{"formula": "Ag2HgSnS4", "sg": "I-42m", "xc": "HSE", "computed band gap Eg [eV]": 1.0, "experiment": "Ag2HgSnS4 (wurtzite-stannite, Pmn21): band gap = 1.32 eV"}
{"formula": "Nb3Cu", "sg": "P4/nmm", "xc": "phonons alone in r2SCAN, at 300 K", "conduction-electron mean free path at room temperature calculated with r2SCAN plus any correction for spin-orbit interaction [nm]": 3.9, "resistivity due to phonon scattering at room temperature, calculated with the r2SCAN functional and any correction for spin-orbit interaction [micro-ohm cm]": 25.30}